Q: What does r²SCAN+rVV10 with HSE06 band edges give for an I_Te center in Au3NbTe4 (space group P-43m, #215)?
A: The ZPL (h⁺ capture at q = 0) is 0.89 eV, the lattice reorganization energy λ (h⁺ capture, initial q = 0) is 0.11 eV, the avg. phonon energy (h⁺ capture at q = 0) is 17 meV, the lower bound on the Huang–Rhys factor S for hole capture in charge state 0 is 6.5, the classical hole capture barrier (q = 0) is 1.34 eV and the vertical emission energy for radiative hole capture by the 0 state is 0.78 eV.